V2W3CN4 in Amm2, point defect P_N (site 3 of 4), 1 in 20 by r²SCAN => lattice constant a 2.790 Å, lattice constant b 2.858 Å, cell parameter along the c axis 24.53 Å, average distance from the impurity site to the 6 nearest atoms 2.257 Å, lattice volume change on a per-atom basis 1.729 %
NbPtPd4 in Cmmm by r²SCAN => lattice constant a 3.941 Å, lattice constant b 11.72 Å, cell parameter along the c axis 3.974 Å, D_calc 12.92 g/cc, average distance from each atom to its closest neighbor 2.739 Å, minimum distance between any two atoms 2.726 Å
CaCo2SiP in I4mm, point defect Fe_Co, 1 in 10 by r²SCAN => lattice constant a 3.805 Å, cell parameter along the c axis 9.802 Å, average distance from the impurity site to the 4 nearest atoms 2.215 Å, lattice volume change on a per-atom basis 0.261 %
IrAl3 in Cmcm by r²SCAN => lattice constant a 2.989 Å, lattice constant b 9.473 Å, cell parameter along the c axis 8.423 Å, D_calc 7.609 g/cc, average distance from each atom to its closest neighbor 2.571 Å, minimum distance between any two atoms 2.567 Å
La2FeGe4 in Amm2 by PBEsol => lattice constant a 4.237 Å, lattice constant b 4.326 Å, cell parameter along the c axis 16.21 Å, D_calc 6.974 g/cc, average distance from each atom to its closest neighbor 2.613 Å, minimum distance between any two atoms 2.304 Å
HfTi2SiO8 in Cmm2 by HSE06 => lattice constant a 6.391 Å, lattice constant b 6.458 Å, cell parameter along the c axis 5.923 Å, D_calc 5.845 g/cc, average distance from each atom to its closest neighbor 1.867 Å, minimum distance between any two atoms 1.791 Å
ZrPtSe2Te2 in P3m1, As substituting for Se (next to 3 Zr), 1 in 8 by r²SCAN+D3(BJ) => lattice constant a 3.875 Å, cell parameter along the c axis 11.64 Å, average distance from the impurity site to the 3 nearest atoms 2.652 Å, lattice volume change on a per-atom basis -1.877 %
Zr4AuAs in P4/mcc by r²SCAN => lattice constant a 6.652 Å, cell parameter along the c axis 5.563 Å, D_calc 8.592 g/cc, average distance from each atom to its closest neighbor 2.824 Å, minimum distance between any two atoms 2.781 Å
AgCu6 in I4/mmm, point defect Li_Ag, 1 in 5 by r²SCAN => lattice constant a 2.591 Å, cell parameter along the c axis 25.31 Å, average distance from the impurity site to the 12 nearest atoms 2.649 Å, lattice volume change on a per-atom basis -1.468 %
LaRuIn5 in P4/mmm by r²SCAN => lattice constant a 4.699 Å, cell parameter along the c axis 7.683 Å
Fe3PtNi4 in I4/mmm by r²SCAN => lattice constant a 5.115 Å, cell parameter along the c axis 7.203 Å
Pd3Ag2Al in C2/m by r²SCAN => lattice constant a 4.199 Å, lattice constant b 12.56 Å, cell parameter along the c axis 7.007 Å